AgHg2AlS4 in I-42m by hybrid DFT (HSE06) => calculated E_g 1.58 eV
Sr2SCl2 in No. 166 by HSE06+D3 (remark: without LO-TO splitting) => ω_max(Γ) 241 cm^-1
Cs2SnHgI6 in R-3 by PET-OMAD-S (machine-learned potential) (remark: without LO-TO splitting) => ω_max(Γ) 106 cm^-1
FrPbF3 in No. 161 by r²SCAN+SOC => cell volume per atom 22.7 Å³/atom
Ag2Au2SnPbO4 in C2, -1% biaxial strain in the (001) plane by hybrid DFT (HSE06) => calculated lowest direct bandgap 1.768 eV
Ti3Te in Pm-3m by DFT (r2SCAN) => formation energy per atom -0.34 eV per atom
AlB2P3 in No. 156, +1.5% uniaxial strain along [0001], other dimensions held by DFT-LDA => calculated E_g 0.00 eV
HfZrMoZn in P4mm by DFT (r2SCAN) => in-plane ρλ product 8.642 10⁻¹⁶ Ω m², ρ_0 × λ (∥ c) 13.50 10⁻¹⁶ Ω m²